Lu₂O₂(O₂) (C2/m) / HSE / optical dielectric constant: 3.70 / refractive index n: 1.92 / linear birefringence: 0.145 / sub-bandgap reflectance: 0.100 / electronic polarizability αe: 8.22 Å³ per formula unit
HgZn2Te3 (Cc) / r²SCAN+rVV10 / dNN(Zn–Te): 2.62 angstrom / dNN(Hg–Te): 2.81 angstrom
HfZr₂Ni₄Sb₄ (I4̄2m) / r²SCAN / root-mean-square displacement of Hf along one axis at 0 K: 0.029 angstrom / root-mean-square displacement of Zr along one axis at 0 K: 0.034 angstrom / root-mean-square displacement of Ni along one axis at 0 K: 0.040 angstrom / root-mean-square displacement of Sb along one axis at 0 K: 0.033 angstrom
monoclinic cobalt diantimonide / HSE06 + spin-orbit coupling / undoped electrical conductivity over relaxation time at 300 K: 36 ×10¹⁸ per Ω m s / undoped electrical conductivity over relaxation time at 600 K: 43 ×10¹⁸ per Ω m s / undoped electrical conductivity over relaxation time at 900 K: 53 ×10¹⁸ per Ω m s
SrSb2 (P21/m), holes / HSE06 + spin-orbit coupling / Seebeck coefficient α for a doping density of 1e+18/cm³ at 300 K: 120 μV/K / Seebeck coefficient α for a doping density of 1e+19/cm³ at 300 K: 135 μV/K / Seebeck coefficient α for a doping density of 1e+20/cm³ at 300 K: 62 μV/K / Seebeck coefficient α for a doping density of 1e+21/cm³ at 300 K: 22 μV/K
Cu6CrO8 (Pm-3) / r²SCAN+U / vibrational free energy at 50 K: 65 meV per atom / vibrational free energy at 100 K: 63 meV per atom / vibrational free energy at 200 K: 55 meV per atom / vibrational free energy at 298 K: 39 meV per atom / vibrational free energy at 600 K: -46 meV per atom / vibrational free energy at 1000 K: -214 meV per atom
AgCuVO4 (I-4), at 300 K / r²SCAN / median phonon group velocity (heat-carrying modes, minimum-κ direction): 1.2 km s⁻¹ / median phonon lifetime (heat-carrying modes, minimum-κ direction): 9.5 ps
Tl2Pt2O7 (Fd-3m), electrons / HSE06 + spin-orbit coupling / Seebeck coefficient α for a doping density of 1e+18/cm³ at 600 K: -482 μV/K / Seebeck coefficient α for a doping density of 1e+19/cm³ at 600 K: -287 μV/K / Seebeck coefficient α for a doping density of 1e+20/cm³ at 600 K: -118 μV/K
BaSr2GaO4F (I4/mcm), at 300 K / r²SCAN / third-order force as a percentage of the second-order force for classical thermal displacements: 17 / percentage contribution of four-phonon processes to the scattering of heat-carrying phonons: 9 / wave-like tunneling share of κL in percent: 14
Ba2Mg2As2O (P63/mmc), at 300 K / r²SCAN+rVV10 / κL,a: 4.3 W/mK / κL,b: 4.3 W/mK / lattice thermal conductivity along the c axis: 3.2 W/mK
Sr2Ca2P2O (I4/mmm) / r²SCAN / largest phonon frequency in the Brillouin zone: 477 cm⁻¹ / frequency of the highest longitudinal optical (LO) mode at the Γ point: 456 cm⁻¹ / mean phonon frequency: 197 cm⁻¹ / Debye temperature ΘD based on the mean phonon frequency ⟨ω⟩: 378 K / largest phonon DOS gap: 33 cm⁻¹ / zero-point energy (ZPE): 36.6 meV per atom
Bi₆HfO₈(PO₄)₂ (C2) / r²SCAN / static relative permittivity: 34.7
wurtz-kesterite Ag₂CdSnS₄ / r²SCAN+rVV10 and r²SCAN / C44: 10.9 GPa / C55: 11.5 GPa / C66: 10.4 GPa / C15: -0.6 GPa / C25: -0.4 GPa / C35: -0.5 GPa
RbHoO₂ (R3̄m) / r²SCAN / largest phonon frequency in the Brillouin zone: 518 cm⁻¹ / frequency of the highest longitudinal optical (LO) mode at the Γ point: 505 cm⁻¹ / mean phonon frequency: 241 cm⁻¹ / Debye temperature ΘD based on the mean phonon frequency ⟨ω⟩: 462 K / largest phonon DOS gap: 33 cm⁻¹ / zero-point energy (ZPE): 44.8 meV per atom
VO(PO4) (P4/n) / r²SCAN+rVV10 / root-mean-square displacement of V along one axis at 0 K: 0.039 angstrom / root-mean-square displacement of P along one axis at 0 K: 0.041 angstrom / root-mean-square displacement of O along one axis at 0 K: 0.059 angstrom
Ba₃HfIr₂O₉ (P6₃/mmc) / r²SCAN / O c-axis RMS displacement at 298 K: 0.081 angstrom / O RMS displacement ⊥ c at 298 K: 0.083 angstrom